{"formula": "NbRuSi₂", "sg": "Pnma", "xc": "DFT (r2SCAN)", "volume per atom [Å^3/atom]": 14}